Compound & Theory & Remark & Result \\
\hline
Bi(0001) on TiO2-ended SrTiO3(001) (cubic perovskite structure) & r²SCAN+rVV10 with HSE06 band edges & - & Ec − EF at the interface 0.81 eV \\
interface of GaAs1−xSbx (x = 0.9375) with InxGa1−xAs (x = 0.875), strained to GaSb (001) & HSE06+SOC & - & CBO (second layer relative to the first layer) -0.781 eV; VBO (first layer relative to the second layer) 0.499 eV; calculated band gap Eg of the first layer 0.500 eV; calculated band gap Eg of the second layer 0.218 eV \\
Cu3Au-type NbIr3(110)/tetragonal AlInP2(100) [zincblende (110)] & r²SCAN+rVV10 with HSE06 band edges & this method failed a lab check: a barrier's change between two metals on one substrate & Ec − EF at the interface 1.05 eV; EF − Ev at the interface 1.13 eV \\
orthorhombic CrB(111)/cubic GaP(110) interface & r²SCAN+rVV10 & - & shortest nearest-neighbor distance across the interface 1.88 Å; interface dipole 0.74 eV \\